First-principles data

CNTa4 (P31m, No. 157), under biaxial strain of +1% in the (0001) plane, other dimensions fixed; SevenNet-0 (machine-learned potential); strain energy 5.026 meV/atom; mean in-plane stress σ∥ (positive = tensile) 5.682 GPa
CdO6Zn5 (P3m1, No. 156), biaxially strained by -0.5% in the (0001) plane; DFT (PBE); strain energy 0.303 meV/atom; mean in-plane stress σ∥ (positive = tensile) -0.942 GPa
GeNi3PdSi3 (Pm, No. 6), biaxially strained by -0.75% in the (100) plane; PET-OMat-S (machine-learned potential); strain energy 0.727 meV/atom; mean in-plane stress σ∥ (positive = tensile) -1.212 GPa
Ag3Cd3Sn2 (Pmm2), +0.75% shear strain between [001] and [100]; PET-OMAD-S (machine-learned potential) (remark: doubtful: it relaxed to a cell whose proportions differ from the given one's by over 8%); strain energy 0.042 meV/atom; shearing stress 0.085 GPa
CoGaNa2O4 (C2/m, No. 12), ε_[010] = +2.4%, uniaxial; PET-OMat-S+D3(BJ) (machine-learned potential); strain energy 4.205 meV/atom; longitudinal stress in uniaxial tension (+) or compression (−) 5.751 GPa
GeSi11 (Cm, No. 8), under biaxial strain of +3.6% in the (001) plane, other dimensions fixed; PET-MAD-S 1.6 (machine-learned potential); strain energy 31.40 meV/atom; mean in-plane stress σ∥ (positive = tensile) 6.403 GPa
tetragonal CaO3Ti (I4/mcm, No. 140), +2.25% uniaxial deformation along [100], cell otherwise fixed; rigid-ion Morse (force field); strain energy 5.171 meV/atom; longitudinal stress in uniaxial tension (+) or compression (−) 6.375 GPa
Au3Cu4InSn4 (P4mm, No. 99), biaxially strained by +1.6% in the (001) plane; PET-OMAD-S (machine-learned potential); strain energy 2.815 meV/atom; mean in-plane stress σ∥ (positive = tensile) 1.465 GPa